Computed values

We ran PBEsol on Mn substituting for Ru in LaRu4P12 [Im-3] (1 in 8) and found that its average DOS within approximately ±0.4 eV of the Fermi level is 0.261 states/eV per atom, its DOS spin polarization near E_F is -34.67 %, its cell spin magnetic moment is 1.934 μ_B and its largest on-site spin moment is 1.620 μ_B.
When a Vac_Si^{0} center in Ge2SiN4 [I-42d, no. 122] (28-atom simulation cell, with respect to the elemental phases) is calculated with vdW-DF-C09 (remark: doubtful: it includes the strain energy of another functional's geometry), the formation energy is 10.25 eV.
We ran PBE on the (110) Co3Pd2 surface [I4/mmm, no. 139] (5.5 Å slab) and found that its work function is 4.60 eV.
When the (11-20) CuPt-ordered GaAlAs2 surface (4.1 Å slab) is calculated with LDA (remark: doubtful: it includes the strain energy of another functional's geometry), the surface energy is 0.69 J/m2.
We ran PBEsol on Si substituting for N in AlIn3NSb3 [R3m] (under +1.2% of biaxial strain in the (0001) plane (on the ordered crystal's own axes), 1 in 4) and found that its ΔE_sub is -0.23 eV.
When a sheet of TiPt2S2Se4 [Cm, no. 8] (2L) is calculated with PBE+D3(BJ) (remark: doubtful), the ionization energy is 5.53 eV.
When a Vac_Cu^{0} center in γ-CuI (supercell of 32 atoms, under copper-rich conditions) is calculated with PET-OMat-S (machine-learned potential), the formation energy is -0.60 eV.
When a Si_Ge center in GeSSe [C2, no. 5] (sublattice concentration 1/12) is calculated with PBEsol, the ΔE_sub is -0.75 eV.
When NiPt3O8 [P-3m1, no. 164] is calculated with PBE (remark: doubtful: it includes the strain energy of another functional's geometry), the enthalpy of formation is -0.50 eV per atom.
When AgInI4 [P-3m1] is calculated with PBE+D3(BJ), the average DOS within approximately ±0.4 eV of the Fermi level is 0.771 states/eV per atom.
When Ga3AsP2 [Cmc2_1, no. 36] is calculated with PET-OMAD-S (machine-learned potential), the volume per atom is 20.9 Å^3/atom.
We ran r2SCAN on BaLaFe2O6 [Fm-3m, no. 225] and found that its average DOS within approximately ±0.4 eV of the Fermi level is 0.209 states/eV per atom, its DOS spin polarization near E_F is -0.09 % and its largest on-site spin moment is 3.480 μ_B.